Computed values

GeSiC [#156], external pressure of 6 GPa / r²SCAN+rVV10 / N(E) within ~0.2 eV of EF: 0.175 states/eV per atom
Ta2MoN3 [#155], +2% uniaxial deformation along [0001], cell otherwise fixed / HSE06 hybrid DFT / min. optical phonon freq. at Γ (imag. as negative): 166.8 cm^-1
BaCa2LaCu [P4/mmm] / r2SCAN meta-GGA / crystal density: 3.521 g/cm3 / average nearest-neighbor distance: 3.128 Å / unit cell dimension a: 5.939 Å / unit cell dimension c: 5.614 Å / average Cu-site bond length (6 nearest neighbors): 2.915 Å
F [#87] / DFT-LDA / calculated band gap: 2.62 eV
GaVO4 [#63] / r2SCAN meta-GGA / harmonic mean of the directional hole effective masses: 1.797 m_0 / highest Γ-point phonon frequency of the simulation cell: 970.4 cm^-1
Ti2V [#63] / DFT (PBEsol) / min. optical phonon freq. at Γ (imag. as negative): 76.87 cm^-1
AgCuSb [#216] / PET-OMat-S (machine-learned potential) (remark: without LO-TO splitting) / maximum zone-center phonon frequency (no LO-TO splitting): 170 cm^-1
MoN2 [#187], external pressure of 4 GPa / vdW-DF-cx / cell volume per atom: 9.3 Å3/atom